Calculated properties

## clean (111) surface of rhodium, band of the in-plane vibration of H bonded to three Rh (the lower in wavenumber of 2 such; one mode per cell) at the reacting site after the step N2H4 → NHNH2* + H* (N2H4 dissociates at a bond to H), in-plane cell area of 1.0 nm²
rev-vdW-DF2 results
remark: not checked against measurements; the product may have lower forms
infrared intensity (per cell, field normal to the surface): 0.0 km/mol

## gas-phase dissociative ionization e⁻ + AlMe2(NC4H8) → AlMe2 + NC4H8⁺ (rearranged) + 2 e⁻, ligand: pyrrolidino
PBE0-D3(BJ)//ωB97X-D3(BJ) results
remark: not checked against measurements
thermochemical threshold energy at 0 K: 9.09 eV

## gas-phase dissociative ionization e⁻ + As(NEt2)2(OH) → As(NEt2)(OH) + NEt2⁺ (rearranged) + 2 e⁻
B2GP-PLYP-D3(BJ)//ωB97X-D3(BJ) results
remark: not checked against measurements
thermochemical threshold energy at 0 K: 7.59 eV

## Zn segregated to a substitutional site at the Σ5 (210)[001] STGB in fcc Cu, 0 K tensile test normal to the grain boundary with no lateral cell relaxation, one Zn atom for every 0.14 nm² of boundary, 30-site bicrystal model measuring 3.6 Å in its narrowest direction with a boundary every 12 Å
r2SCAN results
remark: not checked against measurements; usually a few % past an instability
ideal tensile strength (the highest normal stress): 18.4 GPa

## Ni adatom on Ni/Si-terminated δ-Ni2Si(101), ideal surface with the energetically preferred termination
RPBE results
remark: the same calculation in r2SCAN missed its lab check on pure metals' adatoms; a lower path may exist; uses lower magnetic states in which it wasn't relaxed
migration barrier (across [010]): 1.36 eV
activation energy of diffusion, formation plus migration (across [010], stoichiometric crystal at 300 °C): 1.85 eV

## clean (110) surface of tungsten, band of the scissor of CH2 bonded to C and Ru (mixed with the C-C stretch of CH2 bonded to C and Ru; 2 modes per cell) at the reacting site after the step Ru(dmbd)(CO)3 → Ru(dmbd)(CO)2* + CO* (dmbd = 2,3-dimethylbutadiene), in-plane cell area of 1.1 nm²
r²SCAN+rVV10 results
remark: such values missed their lab check in r2SCAN+rVV10; the product may have lower forms
harmonic wavenumber (intensity-weighted mean): 1507 cm-1

## α-Al2O3 [#167], Mg-for-Al substitution paired with a Mg-for-Al substitution, charge 0, spin 1, about Ci symmetry, nucleus: O with 4 Al at 1.87 to 2.04 Å, 2.51 Å from the atom with the most spin, mean of 2 alike
r²SCAN on HSE06 geometries results
net spin on the atom (in its Voronoi cell): 0.148 electrons

## amorphous indium gallium zinc oxide with an atomic ratio of In:Ga:Zn = 3:2:1, O atom (bonded to 2 In, 1 Ga and 1 Zn at 1.93 to 2.21 Å), defect-free, melt-quenched sample 5
LAK on r²SCAN geometries results
remark: such values missed their lab check; a learned potential made the glass
quadrupole coupling C_Q of ¹⁷O: 2.71 MHz

## the transition state of the gas-phase protolysis Sn(CH3)3Cl + HCl → Sn(CH3)2Cl2 + CH4, singlet path
ωB97X-D3(BJ) results
magnitude of the imaginary frequency: 1125 cm-1
total Hirshfeld charge on the first reactant's atoms: 0.20 e

## V_O–Cl complex near the Si(001)/Si4O5N2 interface, d_int = 0.3 Å (in a-Si4O5N2, from interface #1)
HISS results
remark: one site in one model; shallow levels aren't counted; the passivant doesn't stay bonded at the defect; its depth differs with its charge
stable charge with the Fermi level at the VBM of Si: 1 e
stable charge with the Fermi level at the CBM of Si: -1 e

## interstitial F atom in the vicinity of the a-HfO2/a-InGaZn4O7 interface, distance to interface 1 = 1.9 Å, in a-HfO2, CN(Hf) = 3 at q = +1, CN(Hf) = 4 at q = -1
TASK results
remark: one site in one model; shallow levels aren't counted; includes a wider rearrangement of the stack; the defect moves or rebonds away from this site
stable charge with the Fermi level at the VBM of amorphous InGaZn4O7: 1 e
stable charge with the Fermi level at the CBM of amorphous InGaZn4O7: -1 e

## low-density amorphous structure of InGaZnO4 at 4.75 grams per cubic centimetre, Ga atom (neighbours O at 1.88, 1.90 and 1.92 Å; nearest metal Ga at 2.81 Å; 1.78 Å from the defect) with the most spin in its sphere at an O vacancy with two H 3.0 Å away (charge +1; as H2; the missing O was bonded to 1 Ga and 2 Zn; the metals nearest to the vacant site are Ga at 1.8 Å, Zn at 2.6 Å, Zn at 2.8 Å, In at 3.1 Å and Ga at 3.7 Å)
HSE06 on r²SCAN geometries results
remark: a learned potential made the glass; the structure isn't a minimum in HSE06; this form is never the stable one in HSE06
net s spin on the atom (in its PAW sphere): 0.157 electrons
net p spin on the atom (in its PAW sphere): 0.117 electrons
net d spin on the atom (in its PAW sphere): 0.008 electrons

## freestanding (-111)-oriented monoclinic HfO2 (P21/c) thin film with a thickness of 6 cation layers, 2 Y_Hf and 1 V_O in a bare 2×1 cell of 87 Å², dopants in the first subsurface cation layer
one-shot HSE06 on r²SCAN+rVV10 orbitals and geometries results
remark: the same calculation in r2SCAN+rVV10 missed its lab check; includes a move of the O vacancy to the surface
segregation energy from the film's middle (negative if favorable): -0.242 eV per Y

## monoclinic ZrO2 [P21/c], Cr on Zr's site, charge 0, spin 1, about C1 symmetry, nucleus: Cr with 6 O at 1.79 to 2.33 Å, part of the defect and with the most spin
r²SCAN on HSE06 geometries results
net spin on the atom (in its Voronoi cell): 2.017 electrons

## hexagonal La2O3, clean (0001) surface, ordered monolayer of the carboxylic acid C19H38O2 (R-COOH → RCOO* + H*, R = octadecyl, H* on a surface anion), 2.99 × 10¹⁴ molecules/cm², 2 per cell
rev-vdW-DF2 results
remark: this kind of calculation missed its lab check; includes a rearrangement of the surface
monolayer thickness (from the uncoated surface's top atom to the molecules', not counting H): 13.9 Å

## CN on the Al/Co-terminated (110) surface of CoAl at an initial N coverage of 4.4 atoms nm⁻², in-plane cell area 0.91 nm²
rev-vdW-DF2 results
net Bader charge on the adsorbate: -1.44 e
work function change on adsorption: 0.08 eV
highest harmonic wavenumber of the adsorbate: 1545 cm-1